* Si2N2O [Cmc21], Ge on Si's site, charge -1, spin 1/2, about C1 symmetry, nucleus: Ge with 1 O at 1.89 Å and 3 N at 1.89 to 1.95 Å, part of the defect and with the most spin: HSE06 (remark: this charge is never the stable one; the isotropic part lacks core polarization) principal HFCC A(⁷³Ge), smallest in magnitude -756 MHz, intermediate-magnitude principal value of the ⁷³Ge hyperfine tensor -760 MHz, principal component of A(⁷³Ge) with the largest absolute value -791 MHz
* alpha-Al2O3, Ge_Al, charge -2, spin 1/2, about C3 symmetry, nucleus: Ge with 3 O at 2.05 Å, part of the defect and with the most spin: HSE06 (remark: this charge is never the stable one; the isotropic part lacks core polarization) principal HFCC A(⁷³Ge), smallest in magnitude -52.4 MHz, intermediate-magnitude principal value of the ⁷³Ge hyperfine tensor 78.7 MHz, principal component of A(⁷³Ge) with the largest absolute value 78.7 MHz
* Ge, V_Ge, at the measured lattice, charge -3, spin 1/2, about C1 symmetry, nucleus: Ge with 4 Ge at 2.45 to 2.49 Å, 4.31 Å from the atom with the most spin: HSE06 (remark: probably depends on the cell's size; sensitive to the k-mesh; the isotropic part lacks core polarization) principal HFCC A(⁷³Ge), smallest in magnitude -7.10 MHz, intermediate-magnitude principal value of the ⁷³Ge hyperfine tensor -7.38 MHz, principal component of A(⁷³Ge) with the largest absolute value -13.9 MHz
* beta-Si3N4 [P63/m], Ge_N, charge 0, spin 1/2, on the N site with 3 Si at a mean 1.73 Å, about C3h symmetry, nucleus: Ge with 3 Si at 2.14 Å, part of the defect and with the most spin: HSE06 (remark: this charge is never the stable one; the isotropic part lacks core polarization) principal HFCC A(⁷³Ge), smallest in magnitude 18.1 MHz, intermediate-magnitude principal value of the ⁷³Ge hyperfine tensor 18.1 MHz, principal component of A(⁷³Ge) with the largest absolute value -87.1 MHz